Calculated properties

crystal & space group & theory & bulk modulus [GPa] \\
\hline
orthorhombic AgTi$_{2}$B$_{2}$ & Cmmm & DFT (PBEsol) & 179 \\
triclinic As$_{4}$Te$_{3}$SeCl$_{4}$ & P1 & HSE06+D3(BJ) & 22 \\